Computed values

Crystal; Theory; Remark; Energy of the substitutional Hf above the most stable state of Hf there [eV]; Energy of the pair of substitutional Hf and a vacancy on Rh sites above the most stable state of Hf there [eV]
Hf diffusion in bulk Rh; DFT (r2SCAN); this method missed its lab check; 0.00; 1.66